Simulation summary

We ran r²SCAN on ordered Mg₀.₂₅Hg₀.₇₅S (No. 215) (remark: without LO-TO splitting) and found that its top zone-centre optical mode is 329 cm⁻¹.
When C₃GeSnV₃ (No. 38) is calculated with PBEsol, the Debye temperature from elastic wave velocities is 305.7 K.
We ran r²SCAN on tantalum silicide (Ta₃Si) (No. 221) and found that its theoretical density is 14.18 g/cm^3, its mean nearest-neighbour (NN) spacing is 2.870 Å, its a is 4.059 Å and its mean bond length between the Ta site and its 12 nearest neighbours is 2.870 Å. In experiments on Ta3Si (PTi3 type, P42/n), the density is 14.11 g/cm³.
When ordered In₀.₈Al₀.₂As₀.₂P₀.₈ (No. 160) is calculated with PBEsol (remark: doubtful), the c-axis component of the lattice thermal conductivity tensor at 300 K is 13.53 W m-1 K-1.